Relaxed structures from a DFT study of V at the coincidence interface of Ru(0001) with Ti-terminated TiN(111)

They can include metastable forms and reference structures, such as a clean host or a free molecule. Learned potentials proposed many of the starting structures, and made any amorphous part.

A slab (N39Ru95Ti52V, net moment 8.2 μB), relaxed in r2SCAN with the first 42 atoms held:
187
Lattice="10.8172 0 0 -5.4086 9.368 0 0 0 33.02" pbc="T T F"
N 9.146 0.509 12.517
N 1.241 1.209 12.483
N 4.123 1.935 12.506
N 7.038 2.648 12.53
N -0.829 3.342 12.506
N 2.091 4.081 12.517
N 4.997 4.837 12.53
N -2.904 5.509 12.53
N 5.836 7.718 12.506
N -2.106 8.404 12.517
N 0.021 6.216 12.559
N 2.923 7.017 12.559
N 0.777 9.129 12.559
Ti 0.005 0.037 13.664
Ti 2.873 0.724 13.664
Ti 5.772 1.468 13.702
Ti 8.705 2.208 13.712
Ti 0.844 2.865 13.664
Ti 3.782 3.613 13.712
Ti 6.649 4.331 13.696
Ti -1.25 5.003 13.702
Ti 1.758 5.74 13.688
Ti 4.608 6.523 13.702
Ti -3.357 7.173 13.712
Ti -0.503 7.863 13.688
Ti 2.466 8.76 13.688
Ru 1.241 1.209 15.93
Ru 3.972 1.2 15.915
Ru 6.758 1.179 15.923
Ru 9.415 1.167 15.922
Ru 2.525 3.518 15.922
Ru 5.323 3.512 15.897
Ru -0.117 3.578 15.915
Ru 8.022 3.593 15.897
Ru 3.865 5.813 15.923
Ru 6.602 5.89 15.897
Ru -1.492 6.002 15.923
Ru 5.276 8.216 15.915
Ru -2.811 8.309 15.922
Ru 1.175 5.907 16.024
Ru 2.613 8.171 16.024
Ru -0.067 8.285 16.024
Ti 10.809 0.005 6.503
Ti 2.908 0.729 6.503
Ti 5.818 1.448 6.502
Ti 8.728 2.169 6.502
Ti 0.822 2.892 6.503
Ti 3.737 3.613 6.502
Ti 6.649 4.332 6.5
Ti -1.256 5.054 6.503
Ti 1.656 5.774 6.507
Ti 4.568 6.492 6.502
Ti -3.335 7.213 6.502
Ti -0.422 7.934 6.507
Ti 2.488 8.654 6.507
N 4.569 0.247 7.622
N 7.478 0.968 7.622
N -0.425 1.689 7.617
N 2.49 2.412 7.617
N 5.4 3.132 7.618
N 8.313 3.849 7.618
N 0.41 4.572 7.622
N 3.322 5.296 7.622
N 6.236 6.013 7.618
N -1.669 6.731 7.622
N 1.241 7.454 7.625
N 4.152 8.175 7.622
N -3.75 8.894 7.617
Ti 9.142 0.491 8.828
Ti 1.241 1.209 8.821
Ti 4.154 1.928 8.829
Ti 7.062 2.649 8.828
Ti -0.838 3.372 8.829
Ti 2.078 4.093 8.828
Ti 4.987 4.816 8.828
Ti -2.917 5.53 8.828
Ti -0.003 6.252 8.837
Ti 2.905 6.977 8.836
Ti 5.816 7.695 8.829
Ti -2.088 8.41 8.828
Ti 0.822 9.133 8.836
N 10.809 0.006 10.068
N 2.907 0.728 10.069
N 5.812 1.45 10.081
N 8.722 2.166 10.074
N 0.824 2.892 10.068
N 3.738 3.619 10.074
N 6.649 4.331 10.078
N -1.254 5.047 10.08
N 1.66 5.777 10.089
N 4.573 6.498 10.081
N -3.329 7.209 10.074
N -0.421 7.93 10.089
N 2.484 8.656 10.089
Ti 4.563 0.242 11.334
Ti 7.467 0.97 11.333
Ti -0.428 1.68 11.322
Ti 2.484 2.419 11.323
Ti 5.387 3.138 11.325
Ti 8.314 3.834 11.324
Ti 0.416 4.57 11.335
Ti 3.329 5.304 11.332
Ti 6.246 6.021 11.324
Ti -1.666 6.72 11.333
Ti 4.151 8.183 11.334
Ti -3.742 8.895 11.323
Ti 1.241 7.454 11.361
Ru -0.113 2.003 18.044
Ru 2.601 1.983 18.044
Ru 6.648 4.332 18.032
Ru -4.182 9.01 18.045
Ru 5.324 1.983 18.056
Ru 8.02 2.008 18.055
Ru 1.228 4.332 18.073
Ru 3.948 4.305 18.055
Ru -1.475 4.359 18.057
Ru 2.587 6.647 18.11
Ru -2.844 6.682 18.063
Ru -0.134 6.691 18.113
Ru 5.274 6.653 18.058
Ru -1.46 9.025 18.074
Ru 1.264 9.026 18.11
Ru 3.949 9.007 18.072
Ru 1.237 1.21 20.156
Ru 3.948 1.217 20.168
Ru 6.659 1.222 20.177
Ru 9.357 1.213 20.169
Ru -0.121 3.55 20.168
Ru 2.592 3.543 20.168
Ru 5.3 3.546 20.164
Ru 7.999 3.557 20.167
Ru -1.483 5.896 20.174
Ru 1.233 5.887 20.195
Ru 3.947 5.875 20.174
Ru 6.64 5.889 20.165
Ru -2.825 8.24 20.166
Ru -0.114 8.245 20.197
Ru 2.6 8.231 20.197
Ru 5.299 8.228 20.169
Ru -0.115 1.99 22.329
Ru 2.587 1.988 22.329
Ru 5.295 1.99 22.332
Ru 8.002 1.993 22.337
Ru -1.473 4.332 22.323
Ru 1.237 4.329 22.33
Ru 3.941 4.329 22.332
Ru 6.651 4.331 22.312
Ru -2.823 6.677 22.331
Ru -0.119 6.68 22.324
Ru 2.59 6.674 22.333
Ru 5.293 6.68 22.324
Ru -4.177 9.015 22.321
Ru -1.467 9.015 22.322
Ru 1.238 9.019 22.337
Ru 3.946 9.018 22.335
Ru 1.236 1.209 24.466
Ru 3.941 1.21 24.466
Ru 6.646 1.21 24.474
Ru 9.35 1.209 24.475
Ru -0.117 3.55 24.465
Ru 2.588 3.551 24.465
Ru 5.295 3.551 24.464
Ru 7.996 3.554 24.475
Ru -1.479 5.899 24.478
Ru 1.236 5.894 24.467
Ru 3.942 5.893 24.464
Ru 6.656 5.898 24.478
Ru -2.82 8.223 24.48
Ru -0.117 8.235 24.479
Ru 2.59 8.236 24.478
Ru 5.296 8.235 24.478
V -2.819 6.674 26.437
Ru -0.115 1.991 26.518
Ru 2.591 1.981 26.507
Ru 5.296 1.993 26.519
Ru 7.997 2.006 26.525
Ru -1.458 4.311 26.515
Ru 1.226 4.338 26.506
Ru 3.953 4.338 26.508
Ru 6.634 4.315 26.515
Ru -0.092 6.677 26.515
Ru 2.589 6.672 26.517
Ru 5.273 6.673 26.516
Ru -4.181 9.035 26.516
Ru -1.454 9.037 26.514
Ru 1.227 9.009 26.523
Ru 3.955 9.008 26.523

A slab (N39Ru96Ti52V, net moment 7.7 μB), relaxed in r2SCAN with the first 42 atoms held:
188
Lattice="10.8172 0 0 -5.4086 9.368 0 0 0 33.02" pbc="T T F"
N 9.146 0.509 12.517
N 1.241 1.209 12.483
N 4.123 1.935 12.506
N 7.038 2.648 12.53
N -0.829 3.342 12.506
N 2.091 4.081 12.517
N 4.997 4.837 12.53
N -2.904 5.509 12.53
N 5.836 7.718 12.506
N -2.106 8.404 12.517
N 0.021 6.216 12.559
N 2.923 7.017 12.559
N 0.777 9.129 12.559
Ti 0.005 0.037 13.664
Ti 2.873 0.724 13.664
Ti 5.772 1.468 13.702
Ti 8.705 2.208 13.712
Ti 0.844 2.865 13.664
Ti 3.782 3.613 13.712
Ti 6.649 4.331 13.696
Ti -1.25 5.003 13.702
Ti 1.758 5.74 13.688
Ti 4.608 6.523 13.702
Ti -3.357 7.173 13.712
Ti -0.503 7.863 13.688
Ti 2.466 8.76 13.688
Ru 1.241 1.209 15.93
Ru 3.972 1.2 15.915
Ru 6.758 1.179 15.923
Ru 9.415 1.167 15.922
Ru 2.525 3.518 15.922
Ru 5.323 3.512 15.897
Ru -0.117 3.578 15.915
Ru 8.022 3.593 15.897
Ru 3.865 5.813 15.923
Ru 6.602 5.89 15.897
Ru -1.492 6.002 15.923
Ru 5.276 8.216 15.915
Ru -2.811 8.309 15.922
Ru 1.175 5.907 16.024
Ru 2.613 8.171 16.024
Ru -0.067 8.285 16.024
V -0.003 6.263 4.5
Ti 10.807 0.002 6.487
Ti 2.913 0.724 6.499
Ti 5.818 1.431 6.497
Ti 8.73 2.172 6.498
Ti 0.811 2.93 6.491
Ti 3.723 3.625 6.495
Ti 6.667 4.34 6.492
Ti -1.22 5.09 6.515
Ti 1.607 5.787 6.519
Ti 4.566 6.494 6.499
Ti -3.299 7.204 6.488
Ti -0.409 7.885 6.52
Ti 2.463 8.627 6.492
N 4.564 0.257 7.62
N 7.484 0.962 7.607
N -0.422 1.688 7.602
N 2.483 2.41 7.6
N 5.401 3.132 7.596
N 8.309 3.837 7.616
N 3.335 5.298 7.618
N 6.238 6.021 7.603
N 4.15 8.177 7.609
N -3.752 8.892 7.601
N 0.409 4.572 7.662
N -1.67 6.732 7.663
N 1.243 7.455 7.666
Ti 9.141 0.49 8.816
Ti 1.241 1.211 8.809
Ti 4.149 1.937 8.822
Ti 7.057 2.642 8.821
Ti -0.849 3.363 8.832
Ti 2.091 4.092 8.829
Ti 4.997 4.815 8.821
Ti -2.924 5.52 8.829
Ti 2.918 6.972 8.837
Ti 5.819 7.695 8.818
Ti -2.091 8.424 8.829
Ti 0.818 9.144 8.838
Ti -0.002 6.252 8.888
N 10.809 0.006 10.062
N 2.904 0.733 10.066
N 5.809 1.452 10.079
N 8.72 2.161 10.072
N 0.824 2.891 10.065
N 3.742 3.62 10.073
N 6.649 4.328 10.076
N -1.258 5.042 10.089
N 1.667 5.775 10.098
N 4.579 6.498 10.078
N -3.329 7.209 10.072
N -0.423 7.937 10.098
N 2.484 8.655 10.086
Ti 4.564 0.241 11.331
Ti 7.47 0.971 11.331
Ti -0.427 1.679 11.32
Ti 2.483 2.416 11.321
Ti 5.387 3.137 11.32
Ti 8.315 3.837 11.321
Ti 0.417 4.566 11.338
Ti 3.328 5.303 11.329
Ti 6.244 6.024 11.324
Ti -1.669 6.722 11.336
Ti 4.151 8.184 11.333
Ti -3.744 8.895 11.321
Ti 1.243 7.456 11.364
Ru -0.113 2.002 18.044
Ru 2.601 1.983 18.045
Ru 6.647 4.332 18.031
Ru -4.182 9.01 18.045
Ru 5.324 1.984 18.055
Ru 8.02 2.008 18.056
Ru 1.228 4.332 18.074
Ru 3.948 4.305 18.056
Ru -1.475 4.36 18.056
Ru 2.587 6.647 18.111
Ru -2.844 6.682 18.056
Ru -0.136 6.691 18.111
Ru 5.274 6.652 18.056
Ru -1.461 9.025 18.073
Ru 1.264 9.026 18.11
Ru 3.949 9.007 18.073
Ru 1.239 1.209 20.157
Ru 3.947 1.216 20.169
Ru 6.659 1.222 20.175
Ru 9.357 1.213 20.168
Ru 2.592 3.543 20.168
Ru 5.301 3.547 20.166
Ru -0.122 3.551 20.169
Ru 7.999 3.557 20.166
Ru -1.484 5.896 20.176
Ru 1.231 5.887 20.196
Ru 3.949 5.875 20.176
Ru 6.641 5.889 20.166
Ru -2.825 8.238 20.168
Ru -0.115 8.245 20.196
Ru 2.6 8.231 20.196
Ru 5.299 8.227 20.169
Ru -0.113 1.991 22.329
Ru 2.588 1.988 22.329
Ru 5.294 1.99 22.333
Ru 8.002 1.992 22.333
Ru -1.468 4.334 22.332
Ru 1.236 4.329 22.33
Ru 3.94 4.328 22.333
Ru 6.645 4.333 22.321
Ru -2.824 6.677 22.333
Ru -0.118 6.674 22.333
Ru 2.59 6.672 22.333
Ru 5.292 6.674 22.333
Ru -4.174 9.019 22.329
Ru -1.471 9.019 22.33
Ru 1.238 9.019 22.333
Ru 3.945 9.018 22.33
Ru 1.236 1.21 24.47
Ru 3.94 1.21 24.47
Ru 6.645 1.211 24.467
Ru 9.35 1.209 24.469
Ru -0.117 3.55 24.469
Ru 2.588 3.551 24.469
Ru 5.294 3.552 24.467
Ru 7.996 3.552 24.467
Ru -1.47 5.893 24.467
Ru 1.236 5.892 24.472
Ru 3.942 5.893 24.467
Ru 6.645 5.892 24.467
Ru -2.82 8.237 24.469
Ru -0.117 8.236 24.472
Ru 2.59 8.236 24.472
Ru 5.294 8.236 24.47
Ru -0.117 1.99 26.514
Ru 2.59 1.992 26.514
Ru 5.295 1.993 26.515
Ru 7.997 1.992 26.515
Ru -1.47 4.332 26.515
Ru 1.236 4.333 26.513
Ru 3.943 4.332 26.515
Ru 6.646 4.333 26.514
Ru -2.82 6.674 26.515
Ru -0.116 6.676 26.513
Ru 2.588 6.673 26.513
Ru 5.296 6.673 26.515
Ru -4.17 9.015 26.514
Ru -1.467 9.017 26.513
Ru 1.24 9.016 26.513
Ru 3.942 9.016 26.513

A slab (N39Ru96Ti52V, net moment 3.3 μB), relaxed in r2SCAN with the first 42 atoms held:
188
Lattice="10.8172 0 0 -5.4086 9.368 0 0 0 33.02" pbc="T T F"
N 9.146 0.509 12.517
N 1.241 1.209 12.483
N 4.123 1.935 12.506
N 7.038 2.648 12.53
N -0.829 3.342 12.506
N 2.091 4.081 12.517
N 4.997 4.837 12.53
N -2.904 5.509 12.53
N 5.836 7.718 12.506
N -2.106 8.404 12.517
N 0.021 6.216 12.559
N 2.923 7.017 12.559
N 0.777 9.129 12.559
Ti 0.005 0.037 13.664
Ti 2.873 0.724 13.664
Ti 5.772 1.468 13.702
Ti 8.705 2.208 13.712
Ti 0.844 2.865 13.664
Ti 3.782 3.613 13.712
Ti 6.649 4.331 13.696
Ti -1.25 5.003 13.702
Ti 1.758 5.74 13.688
Ti 4.608 6.523 13.702
Ti -3.357 7.173 13.712
Ti -0.503 7.863 13.688
Ti 2.466 8.76 13.688
Ru 1.241 1.209 15.93
Ru 3.972 1.2 15.915
Ru 6.758 1.179 15.923
Ru 9.415 1.167 15.922
Ru 2.525 3.518 15.922
Ru 5.323 3.512 15.897
Ru -0.117 3.578 15.915
Ru 8.022 3.593 15.897
Ru 3.865 5.813 15.923
Ru 6.602 5.89 15.897
Ru -1.492 6.002 15.923
Ru 5.276 8.216 15.915
Ru -2.811 8.309 15.922
Ru 1.175 5.907 16.024
Ru 2.613 8.171 16.024
Ru -0.067 8.285 16.024
V -0.004 6.26 4.495
Ti 10.809 0.004 6.489
Ti 2.909 0.725 6.495
Ti 5.815 1.431 6.494
Ti 8.732 2.172 6.494
Ti 0.812 2.924 6.482
Ti 3.725 3.625 6.493
Ti 6.666 4.337 6.491
Ti -1.22 5.09 6.524
Ti 1.607 5.787 6.528
Ti 4.563 6.494 6.495
Ti -3.301 7.205 6.48
Ti -0.409 7.885 6.529
Ti 2.465 8.628 6.485
N 4.564 0.256 7.617
N 7.481 0.964 7.605
N -0.424 1.688 7.601
N 2.486 2.411 7.599
N 5.401 3.132 7.596
N 8.308 3.839 7.614
N 3.333 5.296 7.617
N 6.238 6.017 7.601
N 4.152 8.176 7.606
N -3.751 8.893 7.601
N 0.409 4.57 7.663
N -1.67 6.732 7.663
N 1.243 7.455 7.667
Ti 9.139 0.488 8.815
Ti 1.24 1.213 8.808
Ti 4.152 1.935 8.821
Ti 7.057 2.645 8.819
Ti -0.846 3.362 8.832
Ti 2.087 4.09 8.83
Ti 4.994 4.813 8.819
Ti -2.924 5.523 8.83
Ti 2.917 6.975 8.838
Ti 5.821 7.693 8.817
Ti -2.092 8.422 8.829
Ti 0.82 9.143 8.839
Ti -0.003 6.252 8.892
N 10.809 0.006 10.061
N 2.904 0.733 10.065
N 5.81 1.453 10.079
N 8.719 2.161 10.071
N 0.824 2.89 10.065
N 3.742 3.619 10.072
N 6.648 4.328 10.076
N -1.259 5.042 10.089
N 1.667 5.775 10.097
N 4.579 6.497 10.077
N -3.33 7.21 10.071
N -0.423 7.937 10.097
N 2.485 8.656 10.086
Ti 4.564 0.241 11.332
Ti 7.47 0.971 11.33
Ti -0.427 1.679 11.32
Ti 2.484 2.416 11.321
Ti 5.387 3.137 11.321
Ti 8.315 3.837 11.322
Ti 0.417 4.566 11.339
Ti 3.328 5.303 11.33
Ti 6.244 6.023 11.323
Ti -1.669 6.722 11.337
Ti 4.151 8.185 11.332
Ti -3.744 8.895 11.321
Ti 1.243 7.456 11.365
Ru -0.113 2.002 18.044
Ru 2.601 1.982 18.044
Ru 6.647 4.332 18.03
Ru -4.182 9.01 18.044
Ru 5.324 1.983 18.055
Ru 8.02 2.008 18.055
Ru 1.228 4.332 18.073
Ru 3.948 4.305 18.056
Ru -1.475 4.36 18.056
Ru 2.587 6.646 18.111
Ru -2.844 6.682 18.056
Ru -0.136 6.69 18.111
Ru 5.274 6.652 18.056
Ru -1.461 9.025 18.073
Ru 1.264 9.026 18.11
Ru 3.948 9.007 18.073
Ru 1.239 1.208 20.157
Ru 3.947 1.215 20.169
Ru 6.659 1.221 20.175
Ru 9.357 1.213 20.168
Ru 2.592 3.542 20.167
Ru 5.301 3.546 20.166
Ru -0.122 3.55 20.169
Ru 7.999 3.557 20.166
Ru -1.484 5.896 20.176
Ru 1.23 5.886 20.196
Ru 3.948 5.875 20.175
Ru 6.641 5.889 20.166
Ru -2.825 8.237 20.167
Ru -0.115 8.244 20.196
Ru 2.6 8.231 20.195
Ru 5.299 8.227 20.169
Ru -0.113 1.99 22.328
Ru 2.588 1.987 22.328
Ru 5.294 1.989 22.332
Ru 8.001 1.992 22.332
Ru -1.468 4.333 22.332
Ru 1.236 4.328 22.33
Ru 3.94 4.327 22.333
Ru 6.645 4.332 22.321
Ru -2.824 6.677 22.332
Ru -0.119 6.674 22.333
Ru 2.59 6.672 22.333
Ru 5.292 6.673 22.332
Ru -4.174 9.018 22.328
Ru -1.471 9.018 22.33
Ru 1.238 9.019 22.333
Ru 3.944 9.018 22.33
Ru 1.236 1.209 24.47
Ru 3.94 1.21 24.469
Ru 6.645 1.21 24.467
Ru 9.35 1.208 24.469
Ru -0.117 3.55 24.469
Ru 2.587 3.55 24.469
Ru 5.294 3.551 24.467
Ru 7.996 3.551 24.467
Ru -1.47 5.892 24.467
Ru 1.236 5.891 24.471
Ru 3.941 5.892 24.467
Ru 6.645 5.892 24.467
Ru -2.82 8.236 24.469
Ru -0.117 8.235 24.471
Ru 2.589 8.235 24.471
Ru 5.294 8.235 24.469
Ru -0.117 1.99 26.514
Ru 2.59 1.991 26.513
Ru 5.294 1.992 26.514
Ru 7.997 1.991 26.515
Ru -1.47 4.331 26.514
Ru 1.236 4.332 26.512
Ru 3.942 4.332 26.515
Ru 6.646 4.332 26.514
Ru -2.82 6.673 26.515
Ru -0.116 6.676 26.512
Ru 2.588 6.672 26.512
Ru 5.296 6.672 26.514
Ru -4.171 9.014 26.514
Ru -1.467 9.016 26.513
Ru 1.239 9.016 26.512
Ru 3.942 9.015 26.513
